Calculated properties

Crystal	Symmetry	Method	Remark	Result
CuNa₄RbO₂Se	P4/mmm	r2SCAN+D3(BJ)	doubtful	hole effective mass (harmonic mean over directions) 1.767 m₀
VSi₂I₆	C2/m	rVV10	-	hole effective mass (harmonic mean over directions) 1.135 m₀; isotropic shear modulus μ (Hill approximation) 11.45 GPa; aggregate Young's modulus Y (VRH) 29.08 GPa; maximum local spin moment 2.719 μB; ν (Hill average) 0.270
GaScO₃	Pcca	PBEsol	-	hole effective mass (harmonic mean over directions) 0.830 m₀; isotropic shear modulus μ (Hill approximation) 59.85 GPa; aggregate Young's modulus Y (VRH) 154.5 GPa; ν (Hill average) 0.291; speed of sound (longitudinal, polycrystalline) 6.577 km s⁻¹
SnMgN₂	I4̄2d	TASK	-	hole effective mass (harmonic mean over directions) 0.531 m₀
Ta₂PbO₆	C2/m	r2SCAN	doubtful	hole effective mass (harmonic mean over directions) 0.729 m₀
CdSnGeO2Br2	Cm	HLE17	-	hole effective mass (harmonic mean over directions) 1.726 m₀
BiRbTe₂	R3̄m	PBEsol	-	hole effective mass (harmonic mean over directions) 0.787 m₀; isotropic shear modulus μ (Hill approximation) 15.20 GPa; aggregate Young's modulus Y (VRH) 38.60 GPa; elastic constant C11 50.33 GPa; elastic constant C12 13.84 GPa
Cs3Ag3P2	R-3m	MVS	-	hole effective mass (harmonic mean over directions) 1.157 m₀
ZnHg₂Be₃S₆	P3m1	r2SCAN+SOC	-	hole effective mass (harmonic mean over directions) 0.788 m₀
KLiZnO2	P3m1	TM	-	hole effective mass (harmonic mean over directions) 1.159 m₀
MnK₂Cl₄Br₂	I4/mmm	r2SCAN+rVV10	doubtful	hole effective mass (harmonic mean over directions) 1.375 m₀
LuNaTe₂	R3̄m	r2SCAN	-	hole effective mass (harmonic mean over directions) 0.327 m₀
In7AlP8	F-43m	LDA	-	hole effective mass (harmonic mean over directions) 0.164 m₀
TlHBr	Immm	GAM	doubtful	hole effective mass (harmonic mean over directions) 0.681 m₀
ordered Cd₀.₆₂₅Hg₀.₁₂₅Zn₀.₂₅Te	P3m1	PBEsol	-	hole effective mass (harmonic mean over directions) 0.129 m₀; isotropic shear modulus μ (Hill approximation) 15.10 GPa; aggregate Young's modulus Y (VRH) 40.53 GPa; elastic constant C11 62.71 GPa; elastic constant C12 33.82 GPa
OsK₂O₂Br₂Cl₂	Fmmm	LDA	doubtful	hole effective mass (harmonic mean over directions) 1.673 m₀
LuTaO4	I41/a	mTASK	-	hole effective mass (harmonic mean over directions) 2.138 m₀
ordered Pb₂CdSe₁.₅S₁.₅	C2	TASK	-	hole effective mass (harmonic mean over directions) 0.355 m₀
ordered Cs₀.₅Rb₀.₅PF₄	C2	r2SCAN	doubtful	hole effective mass (harmonic mean over directions) 7.741 m₀
H₅NCl₂	Imm2	LDA	-	hole effective mass (harmonic mean over directions) 1.924 m₀; isotropic shear modulus μ (Hill approximation) 6.81 GPa; aggregate Young's modulus Y (VRH) 18.57 GPa; ν (Hill average) 0.362
BeKAs	P6̄m2	PBEsol	-	hole effective mass (harmonic mean over directions) 0.372 m₀; isotropic shear modulus μ (Hill approximation) 31.67 GPa; aggregate Young's modulus Y (VRH) 75.94 GPa; elastic constant C11 125.0 GPa; elastic constant C12 29.22 GPa
ZnTl₂GeS₄	I4̄2m	r2SCAN	-	hole effective mass (harmonic mean over directions) 0.787 m₀
ordered Sr₂Zn₀.₅Cd₀.₅Bi₂	Cm	r2SCAN	-	hole effective mass (harmonic mean over directions) 0.187 m₀; largest normal-mode wavenumber at the simulation cell's Brillouin-zone center 147.8 cm-1; energy relative to the composition-weighted average of Sr₂CdBi₂ and Sr₂ZnBi₂ in their Cmc21 forms 2.494 meV per atom
BiZn₃I₃	Pm	MS-PBEl	-	hole effective mass (harmonic mean over directions) 0.110 m₀